Calculated properties

When LaZrIr2Zn [I-4m2] is calculated with r2SCAN, the states at the Fermi level is 0.49 per eV per atom.
When RuCoAs6 [C2/m] is calculated with r2SCAN, the states at the Fermi level is 0.43 per eV per atom.
When Zn13Rh2 [P-1] is calculated with r2SCAN, the states at the Fermi level is 0.28 per eV per atom.
We ran r2SCAN on InCuZr2 [I4/mmm] and found that its states at the Fermi level is 0.82 per eV per atom.